DFT results

When the (101) surface of Nb5Se4 (I4/m) (6.4 Å film) is calculated with MACE-MPA-0 (machine-learned potential), the specific surface energy is 1.24 J/m2.

We ran r2SCAN on a V(Ga) (q = 0) center in Al5As8BGa2 (Fmm2, orthorhombic) (supercell size: 32 atoms, reference: pure elements) (remark: doubtful) and found that its E_f is 3.77 eV.

We ran r2SCAN on a thin (100)-oriented layer of In-Al compound In8Al (~10 Å thick, outermost In replaced by Cd) and found that its DOS within ~0.2 eV of EF is 0.388 states/eV per atom.

When an isolated sheet of cadmium iodide CdI2 (P-3m1, trigonal) (thickness of 2 layers) is calculated with rVV10, the ionization potential (IP) is 6.38 eV.

When a V(Cu) (q = 0) center (5-fold site) in strontium silver copper phosphide Sr2AgCu3P4 (P-4m2, tetragonal) (30-atom supercell) is calculated with r2SCAN+SOC, the DOS within ~0.4 eV of EF is 0.365 states/eV per atom.

When a Sn(Ge) center in AlAsGeSr2 (P-1, triclinic) (1 in every 6 substituted) is calculated with LDA (remark: doubtful: it includes the strain energy of another functional's geometry), the substitutional energy is -0.09 eV.

When a V(In) (q = 0) center in Zr-Co-Zn-In compound ZrCoZnIn (F-43m, cubic) (32-atom supercell) is calculated with r2SCAN, the DOS within ~0.4 eV of EF is 0.759 states/eV per atom.

When a Ga(Si) center (site 1 of 2) in calcium lanthanum silver silicide CaLaAgSi3 (Fmmm, orthorhombic) (1 in every 12 substituted) is calculated with r2SCAN, the substitutional energy is -0.04 eV.

We ran optB88-vdW on Ni substituting for Ru in Sc3Ru2Cu (P4/mmm) (25% Ni) and found that its DOS within ~0.4 eV of EF is 0.587 states/eV per atom.

We ran PBEsol on a Zr(W) center in W-Ru compound W3Ru (Pm-3n, cubic) (1 in every 24 substituted) and found that its substitutional energy is -0.21 eV.

We ran LDA on an O(i) (q = 0) center in ordered Ge0.5Si0.5O2 (P-421m, tetragonal) (supercell size: 24 atoms, reference: pure elements) (remark: doubtful: it includes the strain energy of another functional's geometry) and found that its E_f is 3.69 eV.

When P substituting for Sb (site 3 of 4) in GaAl4AsSb4 (R3m) (1 in 28) is calculated with LDA (remark: doubtful: it includes the strain energy of another functional's geometry), the substitutional energy is -0.68 eV.

We ran MACE-MPA-0 (machine-learned potential) on AsNi2PYb (Fmm2, orthorhombic) and found that its atomic volume is 15.1 Å³/atom.

We ran PBEsol on the (010) face of Rh-Cu-Zn compound Rh3CuZn2 (Cmmm, orthorhombic) (6.3 Å thick) and found that its calculated E_gap is 0.00 eV.

When the strontium calcium phosphide SrCa2P2 (P-3m1, trigonal) is calculated with PBEsol (remark: doubtful: it relaxed to a cell whose proportions differ from the given one's by over 8%), the bulk modulus K is 44 GPa.

We ran r2SCAN on a V(Pd) (q = 0) center (site 1 of 3) in La-Pd-Ga-Al compound La2Pd4GaAl3 (C222, orthorhombic) (30-atom supercell) and found that its DOS within ~0.4 eV of EF is 0.568 states/eV per atom.